Calculated properties

Cu$_{3}$(PO$_{4}$)$_{2}$ (P$\bar{1}$, no. 2), at a temperature of 600 K
functional: r2SCAN meta-GGA
phonon frequency at 50% of cumulative κ$_{lat}$ (grain size 100 nm): 100 cm-1
phonon frequency at 90% of cumulative κ$_{lat}$ (grain size 100 nm): 273 cm-1

CaCr$_{2}$Se$_{4}$ (P2/m, no. 10), at a temperature of 600 K
functional: r2SCAN meta-GGA
phonon frequency at 50% of cumulative κ$_{lat}$ (grain size 100 nm): 82 cm-1
phonon frequency at 90% of cumulative κ$_{lat}$ (grain size 100 nm): 166 cm-1

LaNbO$_{4}$ (P2/c, no. 13), at a temperature of 300 K
functional: r2SCAN meta-GGA
phonon frequency at 50% of cumulative κ$_{lat}$ (grain size 100 nm): 88 cm-1
phonon frequency at 90% of cumulative κ$_{lat}$ (grain size 100 nm): 383 cm-1

NdTaO4 (C2/c), at 300 K
functional: r2SCAN meta-GGA
phonon frequency at 50% of cumulative κ$_{lat}$ (grain size 100 nm): 86 cm-1
phonon frequency at 90% of cumulative κ$_{lat}$ (grain size 100 nm): 367 cm-1

LaAlO$_{3}$ (Imma, no. 74), at a temperature of 600 K
functional: r2SCAN meta-GGA
phonon frequency at 50% of cumulative κ$_{lat}$ (grain size 100 nm): 262 cm-1
phonon frequency at 90% of cumulative κ$_{lat}$ (grain size 100 nm): 511 cm-1

Na$_{8}$TiAs$_{4}$ (Fd$\bar{3}$m, no. 227), at a temperature of 300 K
functional: r2SCAN meta-GGA
phonon frequency at 50% of cumulative κ$_{lat}$ (grain size 100 nm): 44 cm-1
phonon frequency at 90% of cumulative κ$_{lat}$ (grain size 100 nm): 123 cm-1

defect stannite ZnGa$_{2}$Se$_{4}$, at a temperature of 300 K
functional: r2SCAN meta-GGA
phonon frequency at 50% of cumulative κ$_{lat}$ (grain size 100 nm): 55 cm-1
phonon frequency at 90% of cumulative κ$_{lat}$ (grain size 100 nm): 104 cm-1

FeAs2O6 (C2/m), at 600 K
functional: r2SCAN+U
phonon frequency at 50% of cumulative κ$_{lat}$ (grain size 100 nm): 121 cm-1
phonon frequency at 90% of cumulative κ$_{lat}$ (grain size 100 nm): 411 cm-1

Sr$_{2}$ZnBiAs (Cmc2$_{1}$, no. 36), at a temperature of 300 K
functional: r2SCAN+rVV10
phonon frequency at 50% of cumulative κ$_{lat}$ (grain size 100 nm): 42 cm-1
phonon frequency at 90% of cumulative κ$_{lat}$ (grain size 100 nm): 113 cm-1

LaVO$_{4}$ (I4$_{1}$/a, no. 88), at a temperature of 300 K
functional: r2SCAN meta-GGA
phonon frequency at 50% of cumulative κ$_{lat}$ (grain size 100 nm): 83 cm-1
phonon frequency at 90% of cumulative κ$_{lat}$ (grain size 100 nm): 300 cm-1

CaBi(BO$_{3}$)$_{2}$ (R$\bar{3}$, no. 148), at a temperature of 600 K
functional: r2SCAN meta-GGA
phonon frequency at 50% of cumulative κ$_{lat}$ (grain size 100 nm): 68 cm-1
phonon frequency at 90% of cumulative κ$_{lat}$ (grain size 100 nm): 198 cm-1

La$_{6}$FeGe$_{2}$S$_{14}$ (P3, no. 143), at a temperature of 300 K
functional: r2SCAN meta-GGA
phonon frequency at 50% of cumulative κ$_{lat}$ (grain size 100 nm): 40 cm-1
phonon frequency at 90% of cumulative κ$_{lat}$ (grain size 100 nm): 85 cm-1

CaMg$_{3}$O$_{4}$ (Pmmm, no. 47), at a temperature of 600 K
functional: r2SCAN meta-GGA
phonon frequency at 50% of cumulative κ$_{lat}$ (grain size 100 nm): 144 cm-1
phonon frequency at 90% of cumulative κ$_{lat}$ (grain size 100 nm): 422 cm-1

Mn2V3O8 (C2/m), at 600 K
functional: r2SCAN+U
phonon frequency at 50% of cumulative κ$_{lat}$ (grain size 100 nm): 82 cm-1
phonon frequency at 90% of cumulative κ$_{lat}$ (grain size 100 nm): 288 cm-1

Ba$_{4}$AgAuO$_{6}$ (Cmcm, no. 63), at a temperature of 300 K
functional: r2SCAN meta-GGA
phonon frequency at 50% of cumulative κ$_{lat}$ (grain size 100 nm): 50 cm-1
phonon frequency at 90% of cumulative κ$_{lat}$ (grain size 100 nm): 202 cm-1

ScV2O6 (Cm), at 300 K
functional: r2SCAN+U
phonon frequency at 50% of cumulative κ$_{lat}$ (grain size 100 nm): 93 cm-1
phonon frequency at 90% of cumulative κ$_{lat}$ (grain size 100 nm): 537 cm-1